First-principles data

a monoclinic AgAlSeTe(1 1 0) slab (#9) (Te termination above Al, from the bulk band edges) was studied in r²SCAN+rVV10, where its electron affinity (EA) equals 4.02 eV.
Within HSE06 hybrid DFT, the (0 1 0) face of orthorhombic Sr2Al6O11 (strontium aluminum oxide) (#58) (O termination above Al2O2, from the bulk band edges) is found to have an electron affinity (EA) of 1.47 eV.
Within r²SCAN+rVV10, the (0 0 1) face of orthorhombic Cs2MoS4 (cesium tetrathiomolybdate) (#62) (Cs termination above 2 S, from the bulk band edges) is found to have an electron affinity (EA) of 3.24 eV.
The (01-12) surface of Sr3(BO3)2 (R-3c) (ending in O over Sr, from the bulk band edges) was studied in r2SCAN meta-GGA, where its electron affinity (EA) equals 0.06 eV.
The (100) surface of YCuSe2 (C2/m) (ending in Cu over Se, from the bulk band edges) was studied in r2SCAN meta-GGA, where its electron affinity (EA) equals 3.83 eV.
The (0001) face of hexagonal WSe2 (tungsten diselenide) (#187) (Se termination above W, Se, Se, W, Se and Se, from the bulk band edges) was studied in r²SCAN+rVV10, where its electron affinity (EA) equals 3.88 eV. When WSe2 (P63/mmc) is measured, the electron affinity is 4 eV (n-type).
Within r2SCAN meta-GGA, a lacunar spinel GeS8V4(1 1 0) slab (S termination above a half-occupied layer of S and V, from the bulk band edges) is found to have an electron affinity (EA) of 5.23 eV.
The (10-11) face of rhombohedral La2MgRuO6 (lanthanum magnesium ruthenium oxide) (#148) (a half-occupied layer of Ru termination above O, from the bulk band edges) was studied in HSE06 hybrid DFT, where its electron affinity (EA) equals 2.54 eV.